First-principles data

Crystal; Space group; System; Theory; Remark; Result
HSbS2; C2/m; +2.4% isotropic strain within the (010) plane; BEEF-vdW; -; "E_strain 1.562 meV/atom; mean in-plane stress (negative in compression) 0.491 GPa"
Mg4TeSe3; Pm-3m; -1% isotropic strain within the (111) plane; HSE06; -; "a 5.571 Å; crystallographic density D_x 4.435 g/cm^3; average distance from each atom to its closest neighbor 2.785 Å; smallest first-neighbour distance of magnesium 2.785 Å; maximum distance from Mg to its first-shell neighbors 2.785 Å; strain perpendicular to the (111) plane 0.580 %"
KLaS2; R-3m; +1.5% uniaxial strain along [1-100]; PBEsol; -; "min. optical phonon freq. at Γ (imag. as negative) 92.88 cm⁻¹; average ε_∞ 4.849; polarization-averaged long-wavelength refractive index 2.202"
B4P2BiSb; P-4m2; -; HISS; without LO-TO splitting; highest optical phonon frequency at Γ 753 cm⁻¹
Ti3Mn; Immm; -; r2SCAN+rVV10; -; atomic volume 15 Å^3/atom
MoIr2Cu; P4/mmm; -; LDA; -; enthalpy of formation -0.1 eV/atom
NbMoN; Pmn21; -; PET-OMAD-S (machine-learned potential); -; compression modulus 260 GPa
CuAgGeS2Te; Cm; -; r²SCAN; -; theoretical direct gap E_g,dir 0.498 eV
tetragonal Pt2Si; -; +1.2% isotropic strain within the (100) plane; HSE12; -; theoretical bandgap energy 0.0 eV
HfTiO4; P2/c; using the HfZrO4 cell parameters; TPSS; -; theoretical direct gap E_g,dir 2.751 eV
TiNb5Fe4Pd2; I4/mmm; -; PBEsol; -; compression modulus 220 GPa
Ru4S3OCl4; P3m1; -; BEEF-vdW; doubtful: it relaxed to a cell whose proportions differ from the given one's by over 8%; "DOS within ~0.4 eV of E_F 0.795 states/eV per atom; spin polarization around the Fermi energy -16.14 %; largest atomic spin magnetic moment 0.437 μ_B"